According to DFT-r2SCAN, FeInSi2 (Cmcm) has a calculated density of 6.376 g/cm³, a mean nearest-neighbour distance of 2.421 Å, a lattice constant a of 3.600 Å, a length of lattice vector b of 9.070 Å, a lattice constant c of 7.237 Å and a mean bond length between the In site and its 13 nearest neighbours of 2.913 Å.
According to DFT-PBEsol, lithium indium oxide (LiInO2) (R-3m, no. 166) has a calculated density of 4.728 g/cm³, a mean nearest-neighbour distance of 1.881 Å, a lattice constant a of 3.287 Å, a lattice constant c of 17.31 Å and a mean bond length between the Li site and its 2 nearest neighbours of 1.774 Å.
At the DFT-PBEsol level, Au2HgGeTe2S2 (C2, no. 5) shows a calculated density of 7.868 g/cm³, a mean nearest-neighbour distance of 2.472 Å, a lattice constant a of 8.425 Å, a length of lattice vector b of 11.70 Å, a lattice constant c of 5.530 Å and a conventional unit cell angle β of 130.2 °.
At the DFT-r2SCAN level, Hg3ZnSe3Te (Pm) shows a calculated density of 7.335 g/cm³, a mean nearest-neighbour distance of 2.589 Å, a lattice constant a of 7.129 Å, a length of lattice vector b of 4.358 Å, a lattice constant c of 7.517 Å and a conventional unit cell angle β of 90.34 °.
According to DFT-r2SCAN, Zn2GePbP4 (I-4) has a calculated density of 5.089 g/cm³, a mean nearest-neighbour distance of 2.385 Å, a lattice constant a of 5.585 Å, a lattice constant c of 11.18 Å and a mean bond length between the Pb site and its 4 nearest neighbours of 2.594 Å.
According to r2SCAN+rVV10, Sn4AtI7 (Cm, no. 8) has a calculated density of 5.314 g/cm³, a mean nearest-neighbour distance of 3.188 Å, a lattice constant a of 29.34 Å, a length of lattice vector b of 4.478 Å, a lattice constant c of 7.757 Å and a conventional unit cell angle β of 105.3 °.
According to DFT-r2SCAN, Ti2Co2Pd2GaAl (P-4m2, no. 115) has a calculated density of 7.825 g/cm³, a mean nearest-neighbour distance of 2.617 Å, a lattice constant a of 4.277 Å, a lattice constant c of 6.068 Å and a mean bond length between the Ti site and its 8 nearest neighbours of 2.622 Å.
According to DFT-r2SCAN, intermetallic Sc2Ru4GaZn (P4/mmm, no. 123) has a calculated density of 8.804 g/cm³, a mean nearest-neighbour distance of 2.674 Å, a lattice constant a of 4.377 Å, a lattice constant c of 6.196 Å and a mean bond length between the Zn site and its 8 nearest neighbours of 2.696 Å.
According to DFT-r2SCAN, Mg2SbN3 (C2/c, no. 15) has a calculated density of 4.644 g/cm³, a mean nearest-neighbour distance of 2.027 Å, a lattice constant a of 9.679 Å, a length of lattice vector b of 6.285 Å, a lattice constant c of 5.727 Å and a conventional unit cell angle β of 119.3 °.
According to DFT-r2SCAN, TaMoAsSb (Imm2) has a calculated density of 10.50 g/cm³, a mean nearest-neighbour distance of 2.640 Å, a lattice constant a of 3.467 Å, a length of lattice vector b of 3.557 Å, a lattice constant c of 12.15 Å and a mean bond length between the Sb site and its 6 nearest neighbours of 2.763 Å.
At the DFT-PBEsol level, In5AlP3Sb3 (Amm2, no. 38) shows a calculated density of 6.225 g/cm³, a mean nearest-neighbour distance of 2.690 Å, a lattice constant a of 17.66 Å, a length of lattice vector b of 5.593 Å, a lattice constant c of 5.723 Å and a mean bond length between the P site and its 6 nearest neighbours of 2.794 Å.
At the r2SCAN+rVV10 level, hafnium niobium telluride (HfNbTe4) (P-3m1, no. 164) shows a calculated density of 7.518 g/cm³, a mean nearest-neighbour distance of 2.840 Å, a lattice constant a of 3.829 Å, a lattice constant c of 27.20 Å and a mean bond length between the Te site and its 3 nearest neighbours of 2.840 Å.
According to DFT-PBEsol, intermetallic Co3Zn2Al (I4/mmm, no. 139) has a calculated density of 8.205 g/cm³, a mean nearest-neighbour distance of 2.441 Å, a lattice constant a of 3.994 Å, a lattice constant c of 16.98 Å and a mean bond length between the Zn site and its 8 nearest neighbours of 2.449 Å.
At the DFT-r2SCAN level, intermetallic HfFePd6 (P4/mmm, no. 123) (remark: not the ground state) shows a calculated density of 11.98 g/cm³, a mean nearest-neighbour distance of 2.746 Å, a lattice constant a of 3.936 Å, a lattice constant c of 15.62 Å and a mean bond length between the Fe site and its 12 nearest neighbours of 2.754 Å.
According to DFT-r2SCAN, intermetallic ZrRuCoAl (F-43m, no. 216) has a calculated density of 7.946 g/cm³, a mean nearest-neighbour distance of 2.663 Å, a lattice constant a of 6.150 Å and a mean bond length between the Al site and its 8 nearest neighbours of 2.663 Å.
At the DFT-HSE06 level, Na2ZnGeTe4 (I-4, no. 82) shows a calculated density of 4.227 g/cm³, a mean nearest-neighbour distance of 2.733 Å, a lattice constant a of 7.148 Å, a lattice constant c of 10.68 Å and a mean bond length between the Ge site and its 4 nearest neighbours of 2.588 Å.
According to r2SCAN+rVV10, copper vanadium selenide (CuV2Se6) (C2/m, no. 12) has a calculated density of 5.807 g/cm³, a mean nearest-neighbour distance of 2.434 Å, a lattice constant a of 12.42 Å, a length of lattice vector b of 3.249 Å, a lattice constant c of 10.20 Å and a conventional unit cell angle β of 117.4 °.
At the DFT-PBEsol level, intermetallic Fe2CoMn3Ni2 (R3m, no. 160) (remark: doubtful) shows a calculated density of 9.146 g/cm³, a mean nearest-neighbour distance of 2.415 Å, a lattice constant a of 2.436 Å, a lattice constant c of 47.99 Å and a mean bond length between the Mn site and its 12 nearest neighbours of 2.431 Å.
According to r2SCAN+D3(BJ), Pd3TeS3Se2 (P3m1) has a calculated density of 6.819 g/cm³, a mean nearest-neighbour distance of 2.480 Å, a lattice constant a of 3.712 Å, a lattice constant c of 14.31 Å and a mean bond length between the Pd site and its 6 nearest neighbours of 2.496 Å.
According to DFT-PBEsol, CsZn4Sb2As (P4/mmm) has a calculated density of 5.796 g/cm³, a mean nearest-neighbour distance of 2.808 Å, a lattice constant a of 4.334 Å, a lattice constant c of 10.87 Å and a mean bond length between the Sb site and its 4 nearest neighbours of 2.657 Å.
At the DFT-r2SCAN level, intermetallic Sc3Rh2Ag3 (P-62m, no. 189) shows a calculated density of 7.581 g/cm³, a mean nearest-neighbour distance of 2.751 Å, a lattice constant a of 7.262 Å, a lattice constant c of 3.186 Å and a mean bond length between the Rh site and its 9 nearest neighbours of 2.763 Å.
According to DFT-PBEsol, intermetallic RuAgCu2 (P2/m, no. 10) has a calculated density of 10.44 g/cm³, a mean nearest-neighbour distance of 2.541 Å, a lattice constant a of 4.669 Å, a length of lattice vector b of 2.541 Å, a lattice constant c of 4.864 Å and a conventional unit cell angle β of 112.1 °.
At the DFT-PBEsol level, Au5Cu4Ge2Sb (P3m1, no. 156) shows a calculated density of 12.72 g/cm³, a mean nearest-neighbour distance of 2.575 Å, a lattice constant a of 4.224 Å, a lattice constant c of 12.73 Å and a mean first-shell distance at the Au site of 2.948 Å.
According to DFT-r2SCAN, cobalt platinum nickel silicide (CoPtNi2Si4) (Amm2, no. 38) (Amm2 chemical order, 60% hetero-pairs) has a calculated density of 8.357 g/cm³, a mean nearest-neighbour distance of 2.299 Å, a lattice constant a of 5.182 Å, a length of lattice vector b of 5.182 Å and a lattice constant c of 14.32 Å.
According to rev-vdW-DF2, strontium nitride (Sr2N) (R-3m, no. 166) has a calculated density of 3.621 g/cm³, a mean nearest-neighbour distance of 2.598 Å, a lattice constant a of 3.819 Å, a lattice constant c of 20.62 Å and a mean bond length between the Sr site and its 3 nearest neighbours of 2.598 Å. Measurements on Sr2N (R-3m) find a density of 3.547 g/cm³ (X-ray) and a = 3.857, c = 20.696 Å (anti-CdCl2 type, neutron powder diffraction).
According to DFT-r2SCAN, strontium titanium niobium oxide (Sr2TiNbO6) (I4/m, no. 87) has a calculated density of 5.449 g/cm³, a mean nearest-neighbour distance of 2.125 Å, a lattice constant a of 5.611 Å, a lattice constant c of 7.976 Å and a mean bond length between the Ti site and its 6 nearest neighbours of 1.982 Å.
At the DFT-PBEsol level, Co3Cu3Al2 (Amm2) shows a calculated density of 7.730 g/cm³, a mean nearest-neighbour distance of 2.489 Å, a lattice constant a of 4.092 Å, a length of lattice vector b of 5.041 Å, a lattice constant c of 8.777 Å and a mean bond length between the Al site and its 12 nearest neighbours of 2.525 Å.
At the DFT-HSE06 level, indium iron gallium fluoride (InFeGaF6) (C2, no. 5) shows a calculated density of 3.876 g/cm³, a lattice constant a of 5.407 Å, a length of lattice vector b of 9.360 Å, a conventional unit cell angle β of 90.01 ° and a mean bond length between the Fe site and its 4 nearest neighbours of 2.079 Å.
At the DFT-r2SCAN level, 3C-SiC (F-43m) shows a calculated density of 3.221 g/cm³, a mean nearest-neighbour distance of 1.886 Å, a lattice constant a of 4.356 Å and a smallest separation between any silicon atom and another atom of 1.886 Å. When it is measured, the density is 3.22 g/cm³ (3C, 300 K) and a = 4.359 Å (3C, 300 K).
At the DFT-r2SCAN level, intermetallic ZrMn2Al5 (I4/mmm, no. 139) shows a calculated density of 4.550 g/cm³, a mean nearest-neighbour distance of 2.627 Å, a lattice constant a of 3.967 Å, a lattice constant c of 15.59 Å and a mean bond length between the Zr site and its 12 nearest neighbours of 2.890 Å.
According to DFT-PBEsol, Be2Cd3SSe4 (Imm2, no. 44) has a calculated density of 5.197 g/cm³, a mean nearest-neighbour distance of 2.335 Å, a lattice constant a of 3.942 Å, a length of lattice vector b of 20.28 Å, a lattice constant c of 5.621 Å and a mean bond length between the Be site and its 4 nearest neighbours of 2.276 Å.
According to DFT-r2SCAN, Pb2Sn2AsSb3 (C2/m, no. 12) has a calculated density of 7.837 g/cm³, a mean nearest-neighbour distance of 2.989 Å, a lattice constant a of 14.41 Å, a length of lattice vector b of 4.339 Å, a lattice constant c of 7.528 Å and a conventional unit cell angle β of 100.6 °.